Simulation summary

Calculations on the tungsten molybdenum carbide WMo2C3 [Cm, no. 8] with PBEsol yield a minimum optical phonon frequency ω_min at the Γ point (imaginary modes negative) of 213.8 cm-1, an electron-phonon interaction constant lambda of 0.172 and an electron mean free path at 300 K of 22.79 nm. With r²SCAN, we obtain for the lutetium yttrium aluminum oxide Lu2YAlO6 [R-3, no. 148] a minimum optical phonon frequency ω_min at the Γ point (imaginary modes negative) of 115.8 cm-1.